1. NbV3Mo4 [No. 123]: r2SCAN 11 component of the elastic stiffness tensor in Voigt notation 321 GPa, 12 component of the elastic stiffness tensor in Voigt notation 226 GPa, 13 component of the elastic stiffness tensor in Voigt notation 152 GPa, 33 component of the elastic stiffness tensor in Voigt notation 397 GPa, 44 component of the elastic stiffness tensor in Voigt notation 45.7 GPa, 66 component of the elastic stiffness tensor in Voigt notation 120 GPa
2. Ta2Pd9Au [No. 123]: r2SCAN average interband ε₂ between 800 and 2500 nm 30
3. CoPO4·H2O [C2/c]: r²SCAN+U mean Bader effective charge QB of Co 1.85 e, mean Bader effective charge QB of H 0.66 e, mean Bader effective charge QB of P 3.89 e, mean Bader effective charge QB of O -1.41 e
4. C5H9NO2 [P212121]: r²SCAN+rVV10 shifted to the HSE06 gap refractive index along the a axis at 589 nm 1.60, refractive index n along [010] at λ = 589 nm 1.61, n (E ∥ c, λ = 589 nm) 1.57
5. C15H17N5S2 [No. 2]: r²SCAN+rVV10 volume per atom 9.5 Å3/atom
6. CuMgO2 [No. 141]: r²SCAN shifted to the HSE06 gap energy at which direct absorption first reaches 1 per micrometre 3.93 eV, computed blueshift of the absorption onset from the bandgap 0.27 eV, energy at which direct absorption first reaches 10 per micrometre 3.96 eV, absorption coefficient at 589 nm from direct transitions 0.00 per μm, ideal solar cell efficiency for a 0.5 μm thick absorber with direct absorption only 0.1 %
7. CsAgBrCl [P4/nmm]: r²SCAN+rVV10 NN Ag–Cl separation 2.50 Å, NN Ag–Br separation 2.80 Å, NN Cs–Cl separation 3.38 Å
8. iron(II) diphosphate [No. 12]: r²SCAN+U shifted to the HSE06 gap RI at 589 nm (vibration direction 31° from a) 1.73, real part of the refractive index at 589 nm with the electric field 10° off the b axis 1.75, refractive index at 589 nm at 46° to the c axis 1.76